DFT results

Formula	Space group	Case	Theory	Result
C10H8N2S	P-1, no. 2	pressurized to 4.5 GPa	r2SCAN+D3(BJ)	lowest optical phonon at the zone centre (negative if imaginary) 82.88 cm⁻¹
Bi2ScSeS3Cl	Cm, no. 8	biaxially strained by +1.5% in the (001) plane, cell otherwise fixed	hybrid DFT (HSE06)	theoretical band gap 2.5 eV
Hg6TeS5	P31m, no. 157	-	DFT (PBEsol)	elastic constant C44 12.44 GPa; Poisson's ratio (Hill average) 0.378; longitudinal speed of sound in a polycrystal 3.133 km/s; transverse speed of sound in a polycrystal 1.389 km/s; elastic Debye temperature 155.8 K
Ga2Cu3CdAg2S8	P1, no. 1	pressurized to 8 GPa	PET-OMAD-S (machine-learned potential)	volume 18 Å³/atom
ordered Mg2Sc3Hf0.5Zr0.5	I4/mmm, no. 139	(001) in-plane biaxial strain of -1%	DFT (r2SCAN)	strain normal to the (001) plane 1.447 %
Sr4MgZn3	P4/mmm	-	r2SCAN-L	density of states within about 0.4 eV of the Fermi level 0.783 states/eV per atom
Ti4N3 (titanium nitride)	Cmmm, no. 65	-	PET-MAD-S 1.6 (machine-learned potential)	shear modulus (Hill average) 134.4 GPa; Young's modulus (Hill average) 333.0 GPa; Poisson's ratio (Hill average) 0.239; longitudinal speed of sound in a polycrystal 8.716 km/s; transverse speed of sound in a polycrystal 5.105 km/s; elastic Debye temperature 763.8 K
rock-salt CdTe	Fm-3m	-0.8% uniaxial strain along [001]	hybrid DFT (HSE06)	density of states within about 0.2 eV of the Fermi level 0.320 states/eV per atom; mean Fermi velocity 5.204 10⁵ m/s; energy relative to the unstrained cell 0.520 meV/atom; uniaxial stress, positive in tension -0.630 GPa